Computed values

Formula; Space group; System; Theory; Remark; Result
Nb₈In intermetallic; I4/mmm; (110) slab, 6.9 Å thin film; rMS-RPBEl; -; density of electronic states g(E) within roughly 0.2 eV on either side of the Fermi level 1.409 states/eV per atom
Co₃Ag intermetallic; P6̄m2; (112̄0) slab, 7.7 Å thin film; WC; -; "density of electronic states g(E) within roughly 0.2 eV on either side of the Fermi level 0.946 states/eV per atom; spin polarization near EF -68.83 %; maximum atom-resolved spin moment 1.852 μ_B"
Pd₄Au₂Cu₅ intermetallic; C2/m; (001) slab, 11.6 Å thin film; DFT-LDA; -; density of electronic states g(E) within roughly 0.2 eV on either side of the Fermi level 0.359 states/eV per atom
bismuth arsenide (BiAs₃); R3̄m; -; HSE06 hybrid DFT; -; density of electronic states g(E) within roughly 0.2 eV on either side of the Fermi level 0.071 states/eV per atom
TiNb₂Mo₆ intermetallic; P1̄; (001) slab, 15.1 Å thin film; r2SCAN meta-GGA; -; density of electronic states g(E) within roughly 0.2 eV on either side of the Fermi level 0.762 states/eV per atom
NbMoCo4; P-3m1; (10-10) surface, 4.0 Å film; r2SCAN meta-GGA; -; "density of electronic states g(E) within roughly 0.2 eV on either side of the Fermi level 0.934 states/eV per atom; spin polarization near EF -30.87 %"
Pd₃Ag₂Sn intermetallic; Cmmm; -; r2SCAN meta-GGA; -; density of electronic states g(E) within roughly 0.2 eV on either side of the Fermi level 0.249 states/eV per atom
Ca₅ZnIn₄ intermetallic; P4/mmm; (110) slab, 5.3 Å thin film; DFT-LDA; doubtful: the cells may differ in a second way, such as a distortion that only some of them made, so their differences needn't come from the stated change; density of electronic states g(E) within roughly 0.2 eV on either side of the Fermi level 0.653 states/eV per atom